r²SCAN+D3(BJ) predicts that a (100)-oriented CaMgCu surface in P4/nmm (film 4.2 angstroms in thickness) has a specific surface energy of 0.87 J/m2.

MACE-MPA-0 (machine-learned potential) gives a (001)-oriented Ni8ZnSi2 surface in Immm (film 5.3 angstroms in thickness) a specific surface energy of 2.15 J/m2.

mBEEF predicts that a (100)-oriented CeOsSi3 surface in I4mm (film 12.5 angstroms in thickness) (remark: doubtful: it includes the strain energy of another functional's geometry) has a specific surface energy of 1.54 J/m2.

DFT (r2SCAN) predicts that a (001)-oriented Nb3Al2C surface in P4_132 (film 7.1 angstroms in thickness) has a specific surface energy of 2.74 J/m2.

PET-OMat-S (machine-learned potential) gives a (010)-oriented Ag5Cu4 surface in Fmm2 (film 17.6 angstroms in thickness) a specific surface energy of 0.91 J/m2.

DFT-PBEsol gives the (100) surface of InGa2As3 in C2 (12.3 Å film) a specific surface energy of 0.62 J/m2.

DFT (r2SCAN) predicts that the (11-20) surface of Tl2GeF6 in P-3m1 (8.7 Å film) has a specific surface energy of 0.26 J/m2.

r²SCAN+SOC predicts that a (11-20)-oriented HfWSi2C4 surface in P3m1 (film 6.4 angstroms in thickness) (remark: doubtful: it includes the strain energy of another functional's geometry) has a specific surface energy of 1.66 J/m2.

DFT (r2SCAN) predicts that the (001) surface of LaBi2Sb2 in Cmcm (9.5 Å film) (remark: doubtful: it includes the strain energy of another functional's geometry) has a specific surface energy of 0.25 J/m2.

DFT (r2SCAN) gives a (10-10)-oriented CaMg2S3 surface in P-3m1 (film 9.8 angstroms in thickness) a specific surface energy of 1.38 J/m2.

r²SCAN+SOC predicts that a (010)-oriented NbCuTe2 surface in P2_1/m (film 7.5 angstroms in thickness) (remark: doubtful: it includes the strain energy of another functional's geometry) has a specific surface energy of 0.55 J/m2.

WC predicts that the (010) surface of Pd4Au3Sn2 in C2/m (6.2 Å film) (remark: doubtful: it includes the strain energy of another functional's geometry) has a specific surface energy of 1.35 J/m2.

optPBE-vdW gives a (10-10)-oriented Hf3Pt2NiAl3 surface in P-62m (film 18.3 angstroms in thickness) (remark: doubtful: it includes the strain energy of another functional's geometry) a specific surface energy of 2.10 J/m2.

DFT (r2SCAN) gives a (010)-oriented FeSeS surface in P2_1/c (film 11.0 angstroms in thickness) a specific surface energy of 1.22 J/m2.

SOGGA gives the (11-20) surface of NiCuAl2 in R3m (8.2 Å film) (remark: doubtful: it includes the strain energy of another functional's geometry) a specific surface energy of 1.58 J/m2.

DFT (r2SCAN) gives the (100) surface of LaTeSe2O in P4/nmm (6.2 Å film) a specific surface energy of 0.60 J/m2.

r²SCAN+D4 gives the (110) surface of SrAuP in P213 (9.3 Å film) a specific surface energy of 0.68 J/m2.

DFT-PBEsol predicts that the (10-10) surface of YbNiAl in P-62m (17.1 Å film) has a specific surface energy of 1.44 J/m2.

MACE-MPA-0 (machine-learned potential) gives a (010)-oriented Cu2Ni3Sn2 surface in Cm (film 9.7 angstroms in thickness) a specific surface energy of 1.04 J/m2.

DFT-PBEsol predicts that the (100) surface of NbW4Mo in C2/m (11.7 Å film) has a specific surface energy of 3.74 J/m2.

DFT (LDA) predicts that a (001)-oriented NiPt surface in I4_1/amd (film 5.7 angstroms in thickness) has a specific surface energy of 2.60 J/m2.

DFT-PBEsol predicts that a (010)-oriented CaWO4 surface in P2/c (film 11.5 angstroms in thickness) has a specific surface energy of 0.36 J/m2.

PET-OMat-S (machine-learned potential) predicts that the (010) surface of Y2Rh2Zn in Immm (11.6 Å film) has a specific surface energy of 1.32 J/m2.

DFT-PBEsol gives a (11-20)-oriented La5As4Bi surface in R-3m (film 8.7 angstroms in thickness) a specific surface energy of 1.11 J/m2.

hybrid DFT (HSE06) predicts that a (110)-oriented Sr2SnO4 surface in Cmce (film 5.2 angstroms in thickness) has a specific surface energy of 1.09 J/m2.

r²SCAN+D3(BJ)-ATM+SOC gives a (100)-oriented LaRhAgGa2 surface in P4/nmm (film 8.6 angstroms in thickness) (remark: doubtful: it includes the strain energy of another functional's geometry) a specific surface energy of 1.36 J/m2.

DFT (LDA) gives the (100) surface of Fe8Co2Si in C2/m (13.7 Å film) (remark: doubtful: it includes the strain energy of another functional's geometry) a specific surface energy of 3.50 J/m2.

DFT (r2SCAN) predicts that a (11-20)-oriented CaPtP surface in P-6m2 (film 22.1 angstroms in thickness) has a specific surface energy of 1.28 J/m2.

DFT (r2SCAN) gives a (100)-oriented Ag7In3 surface in C2/m (film 7.3 angstroms in thickness) a specific surface energy of 0.84 J/m2.

HISS+SOC predicts that a (11-20)-oriented Ga3B2NP4 surface in R3m (film 3.4 angstroms in thickness) (remark: doubtful: it includes the strain energy of another functional's geometry) has a specific surface energy of 0.58 J/m2.

r²SCAN+SOC predicts that a (110)-oriented Pd2AgSb surface in Fm-3m (film 6.8 angstroms in thickness) has a specific surface energy of 0.88 J/m2.

DFT (r2SCAN) gives a (11-20)-oriented Sn2Ge3SeTe4 surface in R3m (film 8.7 angstroms in thickness) a specific surface energy of 0.24 J/m2.